Calculated properties

* In2PSb (C2), (100) surface, 17.5 Å film: r²SCAN E_vac − E_CBM 4.1 eV
* rhombohedral PdNi2RhO6 (R3): HSE06 (remark: doubtful) magnetic moment 0.3 μ_B/atom
* (010)-oriented monoclinic SrHOBr surface (C2/m), film thickness 10.6 Å: HISS E_vac − E_CBM 1.3 eV
* Y3PdAl3Si2, (10-10) thin film, around 12 Å in thickness, indices relative to the ordered structure's axes, outermost Y exchanged for Gd: r²SCAN work function Φ 2.7 eV
* Mn3Rh, (111) film, about 8 Å thick, with Fe for the outermost Mn: HSE06 (remark: doubtful: the cells may be in different spin or electronic states, so their differences needn't come from the stated change) magnetic moment 2.8 μ_B/atom
* (101)-oriented tetragonal MnFe2F8 surface (I-42m), film thickness 8.7 Å: r²SCAN (remark: not the ground state) maximum local spin moment 4.361 Bohr magnetons
* InSb2Te4, neutral tellurium-on-indium antisite (Te_In) in a sheet, 28-site supercell: r²SCAN average DOS within approximately ±0.4 eV of the Fermi level 0.349 states/eV per atom
* (010)-oriented orthorhombic Ca6PdAu5 surface (Cmmm), film thickness 7.5 Å: HSE06 (remark: doubtful) average DOS within approximately ±0.2 eV of the Fermi level 0.423 states/eV per atom
* MgCd3S2Te2 (Cm), (010) surface, 10.9 Å film: HSE06 E_vac − E_CBM 3.6 eV
* (11-20)-oriented rhombohedral SrAg2Zn surface (R-3m), film thickness 6.8 Å: r2SCAN+SOC average DOS within approximately ±0.2 eV of the Fermi level 0.455 states/eV per atom
* BiAlO3, (001) thin film, around 10 Å in thickness, indices relative to the ordered structure's axes, outermost Bi exchanged for Ga: HSE06 E_vac − E_CBM 3.0 eV
* (100)-oriented tetragonal YTiNbIr2 surface (I-4m2), film thickness 6.5 Å: rev-vdW-DF2 average DOS within approximately ±0.2 eV of the Fermi level 1.090 states/eV per atom